Simulation summary

[PBE+D3(BJ)] AlCl₃ (aluminum chloride) (P321) (remark: doubtful: it includes the strain energy of another functional's geometry): E_f = -1.4 eV/atom; vs measured: AlCl3 (C2/m): formation enthalpy = -704.2 kJ/mol (298.15 K)
[r2SCAN] AlCuO₆Ti₂ (R3), -2.25% (0001) biaxial strain (remark: doubtful): CBM effective mass = 2.97 mₑ
[SevenNet-0 (machine-learned potential)] MoP (molybdenum phosphide) (P-6m2), -0.8% uniaxial strain parallel to [0001]: min. optical phonon freq. at Γ (imag. as negative) = 269.9 cm⁻¹
[PW91] AlO₄ScZn (R3m), -1.2% (0001) biaxial strain: calculated E_g = 3.5 eV
[LDA] Al₃Cu₂Ir (Cmmm): volume = 13 Å³ per atom
[HSE06] rutile MnF2 (P42/mnm): calculated E_g = 4.8 eV; vs measured: band gap = 9.0 eV (rutile)
[rSCAN] RhCuAl4 (P4/mmm): density of states N(E) averaged over approximately E_F ± 0.2 eV = 0.421 states/eV per atom
[rev-vdW-DF2] Ge₂SbScTe₅ (P3m1), -1.2% (0001) biaxial strain: volume = 29 Å³ per atom